Task: estimate the PBE result for FeRhGe in Pnma.
Answer: volume 13.6 Å³ per atom

Task: estimate the r²SCAN+rVV10 result for Sn$_2$SbSe$_2$I$_3$ in Cmcm.
Answer: formation energy -0.36 eV per atom

Task: estimate the PBE linear response, mean field result for Fe$_3$Rh in Pm$\bar{3}$m (transition: Curie).
Answer: mean-field Curie temperature by linear response 1476 K

Task: estimate the HSE06 result for TlBi$_2$O$_4$Br in Pba2.
Answer: calculated band gap 0.72 eV

Q: What does PBEsol give for CaAl$_2$P$_2$ in P6$_3$/mmc?
A: The formation energy is -0.75 eV per atom.

Task: estimate the r²SCAN result for Eu2CuAl4Ge2 in I4/mmm.
Answer: density 5.75 g/cm³, energy above competing phases 12 meV/atom, cohesive energy 3.87 eV/atom and states at Fermi level 0.34 per eV per atom

Task: estimate the r²SCANh result for LiVSi2O6 in C2/c.
Answer: formation energy -2.93 eV per atom

Task: estimate the r²SCAN result for CuTaF8 in C2/m.
Answer: density 5.01 g/cm³, energy above competing phases 120 meV/atom and cohesive energy 4.47 eV/atom

Task: estimate the HSE06 result for reidite (ZrSiO$_4$).
Answer: calculated band gap 6.04 eV
As measured, ZrSiO4 (amorphous) has a band gap of 6.0 eV.

Q: What does r²SCAN give for CaCO$_3$ in P3$_2$21 (gap: HSE06, wavelength: 589, thickness: 500)?
A: The calculated Kane energy of the transition across the least direct gap is 0.04 eV.

Task: estimate the PBE result for DyRuB$_2$ in Pnma.
Answer: shear modulus 109 GPa and Young's modulus 274 GPa

Task: estimate the r²SCAN result for PuIr2 in Fd-3m.
Answer: density 19.31 g/cm³, energy above competing phases -116 meV/atom, cohesive energy 6.53 eV/atom and states at Fermi level 1.21 per eV per atom

Task: estimate the HSE06 result for RbWSbO$_6$ in Ima2.
Answer: calculated least direct gap 4.65 eV

Q: What does r²SCAN give for Ba$_2$YbCu$_3$O$_7$ in Pmmm?
A: The density is 7.31 g/cm³, the energy above competing phases is 9 meV/atom, the cohesive energy is 4.87 eV/atom and the states at Fermi level is 0.20 per eV per atom.

Q: What does r²SCAN give for NaMn$_2$N$_3$ in Cmc2$_1$?
A: The formation energy is -0.36 eV per atom.

Task: estimate the r²SCAN+U+V result for Na$_2$NiPdF$_6$ in R3 (element: Pd).
Answer: mean U by linear response in r2SCAN 4.34 eV and mean V to the ligands by linear response in r2SCAN 1.21 eV